DFT results

Calculations on gaseous TaF5(AsH3) (name: (arsine)pentafluorotantalum) with PBE0-D3(BJ)//ωB97X-D3(BJ) (remark: not checked against measurements) yield an IE_v of 11.59 eV, an adiabatic ionization potential (cation consists of loosely bound fragments) of 9.60 eV, a vertical electron affinity EA_v of 0.35 eV, an adiabatic EA of 0.85 eV and a VDE of the anion of 1.68 eV.

With ωB97M-V//ωB97X-D3(BJ), we obtain for gaseous Zr(MeCp)(OMe) (name: methoxo(methylcyclopentadienyl)zirconium) (remark: not checked against measurements) an IE_v of 5.51 eV, an adiabatic IP of 5.47 eV and a vertical electron affinity EA_v of 0.08 eV.

Calculations on gaseous Bi(OtBu)3 (name: tris(tert-butoxo)bismuth) with ωB97M-V//ωB97X-D3(BJ) (remark: not checked against measurements) yield an IE_v of 8.82 eV, an adiabatic IP of 8.27 eV, an adiabatic EA of 0.85 eV and a VDE of the anion of 2.41 eV.

Calculations on gaseous SnH3Br (name: bromotrihydridotin) with r2SCAN-D4//ωB97X-D3(BJ) (remark: not checked against measurements) yield an IE_v of 10.20 eV, an adiabatic IP of 10.00 eV, an adiabatic EA of 0.85 eV and a VDE of the anion of 2.24 eV.

Calculations on gaseous AlCl2(OEt) (name: dichloro(ethoxo)aluminium) with ωB97M-V//ωB97X-D3(BJ) (remark: not checked against measurements) yield an IE_v of 10.85 eV, an adiabatic IP of 10.00 eV, an adiabatic EA of 0.80 eV and a VDE of the anion of 2.19 eV.

With PBE0-D3(BJ)//ωB97X-D3(BJ), we obtain for gaseous GeH2Br2 (name: dibromogermane) an IE_v of 10.36 eV.

Calculations on gaseous TeO (name: tellurium monoxide) with r2SCAN-D4//ωB97X-D3(BJ) (remark: not checked against measurements) yield an IE_v of 9.42 eV, an adiabatic IP of 9.46 eV, a vertical electron affinity EA_v of 1.48 eV and a VDE of the anion of 1.63 eV.

Calculations on gaseous Ir(CO)(NO) (name: carbonyl(nitrosyl)iridium) with CCSD(T)//ωB97X-D3(BJ) (remark: not checked against measurements) yield an IE_v of 9.08 eV, a vertical electron affinity EA_v of 1.04 eV, an adiabatic EA of 1.38 eV and a VDE of the anion of 1.76 eV.

Calculations on gaseous Si(iBu)F2 (name: difluoro(isobutyl)silicon) with CCSD(T)//ωB97X-D3(BJ) (remark: not checked against measurements) yield an IE_v of 8.48 eV, an adiabatic IP of 7.05 eV, a vertical electron affinity EA_v of 0.97 eV and a VDE of the anion of 2.30 eV.

With ωB97M-V//ωB97X-D3(BJ), we obtain for gaseous Ge(OEt)2 (name: diethoxogermanium) (remark: not checked against measurements) an IE_v of 9.55 eV, an adiabatic ionization potential with rearrangement of the cation of 8.55 eV, an adiabatic EA of 0.23 eV and a VDE of the anion of 0.76 eV.

Calculations on gaseous TaF5(CO) (name: carbonylpentafluorotantalum) with r2SCAN-D4//ωB97X-D3(BJ) (remark: not checked against measurements) yield an IE_v of 13.24 eV, an adiabatic ionization potential with rearrangement of the cation of 11.06 eV, a vertical electron affinity EA_v of 0.73 eV, an adiabatic EA of 1.94 eV and a VDE of the anion of 2.93 eV.

With ωB97M-V//ωB97X-D3(BJ), we obtain for gaseous SiH3(NHMe) (name: (methylamino)silane) (remark: not checked against measurements) an IE_v of 9.13 eV and an adiabatic IP of 8.63 eV.

Calculations on gaseous SiOBr (name: bromooxosilicon) with ωB97M-V//ωB97X-D3(BJ) (remark: not checked against measurements) yield an IE_v of 9.95 eV, a vertical electron affinity EA_v of 2.74 eV, an adiabatic EA of 3.33 eV and a VDE of the anion of 3.75 eV.

Calculations on gaseous HfCl3(NH2) (name: amidotrichlorohafnium) with CCSD(T)//ωB97X-D3(BJ) (remark: not checked against measurements) yield an IE_v of 10.50 eV, an adiabatic IP of 9.85 eV, a vertical electron affinity EA_v of -0.09 eV, an adiabatic EA of 0.71 eV and a VDE of the anion of 2.11 eV.

With r2SCAN-D4//ωB97X-D3(BJ), we obtain for gaseous Rh(NH2)(OAc)2 (name: bis(acetato)(amido)rhodium) (remark: not checked against measurements) an IE_v of 7.89 eV, an adiabatic IP of 7.54 eV, a vertical electron affinity EA_v of 0.77 eV, an adiabatic electron affinity EA_ad (anion undergoes rearrangement) of 1.90 eV and a vertical detachment energy of the rearranged anion of 2.98 eV.

With ωB97M-V//ωB97X-D3(BJ), we obtain for gaseous Ru(C2H4)(CO) (name: carbonyl(ethylene)ruthenium) (remark: not checked against measurements; a ground state's spin is unsure) an IE_v of 6.98 eV, an adiabatic IP of 6.80 eV, a vertical electron affinity EA_v of 0.55 eV and an adiabatic EA of 1.10 eV.

With PBE0-D3(BJ)//ωB97X-D3(BJ), we obtain for gaseous Co(PF3)3 (name: tris(trifluorophosphine)cobalt) (remark: not checked against measurements) an IE_v of 8.23 eV and an adiabatic IP of 7.17 eV.

With B2GP-PLYP-D3(BJ)//ωB97X-D3(BJ), we obtain for gaseous SiF(NH2) (name: amidofluorosilicon) (remark: not checked against measurements) an IE_v of 9.69 eV and an adiabatic IP of 9.22 eV.

With r2SCAN-D4//ωB97X-D3(BJ), we obtain for gaseous WF6(SMe2) (name: (dimethyl sulfide)hexafluorotungsten) (remark: not checked against measurements) an IE_v of 10.18 eV, an adiabatic ionization potential (cation consists of loosely bound fragments) of 8.35 eV, a vertical electron affinity EA_v of 1.32 eV and an adiabatic EA (anion relaxes to weakly associated fragments) of 2.73 eV.

With CCSD(T)//ωB97X-D3(BJ), we obtain for gaseous VF4 (name: vanadium tetrafluoride) (remark: not checked against measurements; a large triples correction; a structure keeps a stray imaginary mode) an IE_v of 10.71 eV, an adiabatic IP of 10.40 eV, a vertical electron affinity EA_v of 2.30 eV and an adiabatic EA of 3.15 eV.

Calculations on gaseous TiCl(NMe2)2 (name: chlorobis(dimethylamido)titanium) with r2SCAN-D4//ωB97X-D3(BJ) (remark: not checked against measurements) yield an IE_v of 6.39 eV, an adiabatic IP of 6.29 eV and a vertical electron affinity EA_v of 0.10 eV.

Calculations on gaseous MoClBr2 (name: dibromochloromolybdenum) with PBE0-D3(BJ)//ωB97X-D3(BJ) (remark: not checked against measurements) yield an IE_v of 8.92 eV, an adiabatic IP of 8.74 eV, a vertical electron affinity EA_v of 1.94 eV, an adiabatic EA of 2.55 eV and a VDE of the anion of 3.12 eV.

With ωB97M-V//ωB97X-D3(BJ), we obtain for gaseous Bi(vinyl)3 (name: trivinylbismuth) (remark: not checked against measurements) an IE_v of 8.44 eV and an adiabatic IP of 7.96 eV.

Calculations on gaseous RuCp2 (name: bis(cyclopentadienyl)ruthenium) with ωB97M-V//ωB97X-D3(BJ) yield an IE_v of 7.31 eV.

Calculations on gaseous PbI2 (name: lead diiodide) with B2GP-PLYP-D3(BJ)//ωB97X-D3(BJ) (remark: not checked against measurements) yield an IE_v of 8.84 eV, an adiabatic ionization potential with rearrangement of the cation of 8.53 eV and an adiabatic EA of 1.91 eV.

With ωB97M-V//ωB97X-D3(BJ), we obtain for gaseous ZrH3 (name: zirconium trihydride) (remark: not checked against measurements) an IE_v of 7.65 eV, an adiabatic IP of 7.41 eV and a vertical electron affinity EA_v of 0.51 eV.

With ωB97M-V//ωB97X-D3(BJ), we obtain for gaseous SiH2(NH2)2 (name: diaminosilane) (remark: not checked against measurements) an IE_v of 9.65 eV and an adiabatic IP of 9.04 eV.

With ωB97M-V//ωB97X-D3(BJ), we obtain for gaseous Me2C=CH2 (name: isobutene) an IE_v of 9.29 eV and an adiabatic IP of 8.92 eV.

With B2GP-PLYP-D3(BJ)//ωB97X-D3(BJ), we obtain for gaseous MoSCl2 (name: dichlorosulfidomolybdenum) (remark: not checked against measurements; spin-contaminated) an IE_v of 8.96 eV, an adiabatic IP of 8.60 eV, a vertical electron affinity EA_v of 2.11 eV, an adiabatic EA of 2.40 eV and a VDE of the anion of 2.74 eV.

Calculations on gaseous Nb(OH)2 (name: dihydroxoniobium) with B2GP-PLYP-D3(BJ)//ωB97X-D3(BJ) (remark: not checked against measurements) yield an IE_v of 7.11 eV and an adiabatic IP of 7.05 eV.

Calculations on gaseous NiF(acac) (name: (acetylacetonato)fluoronickel) with PBE0-D3(BJ)//ωB97X-D3(BJ) (remark: not checked against measurements) yield an IE_v of 9.18 eV, an adiabatic EA of 1.30 eV and a VDE of the anion of 1.66 eV.

Calculations on gaseous i-C3F7OCH3 (name: heptafluoroisopropyl methyl ether) with B2GP-PLYP-D3(BJ)//ωB97X-D3(BJ) yield an IE_v of 11.97 eV and an adiabatic IP of 11.02 eV.